{"compound": "Ru(acac)3* → Ru(CH3C(O)CHC(CH2)O)(acac)2* + H* step on ruthenium (0001) bearing 15.7 adsorbed Si atoms per nm²", "system": "1.59 nm² cell, acac: acetylacetonate", "method": "RPBE//rev-vdW-DF2", "remark": "the search may have missed a lower arrangement of the layer", "reverse activation barrier from the separately adsorbed products [eV]": 1.25, "energy of the transition state relative to the gas-phase reactant [eV]": 1.55}
{"compound": "MoOCl4(ads) → MoCl4(ads) + O(ads) on Mo(321) at a Cl precoverage of 7.2 nm⁻²", "system": "1.11 nm² cell", "method": "RPBE//rev-vdW-DF2", "remark": "the layer rearranges into a higher form than its reference, and a lower one may exist; an adsorbed state may be short-lived; it may split as it lands; further bonds break past the saddle", "reverse activation barrier from the separately adsorbed products [eV]": 1.45}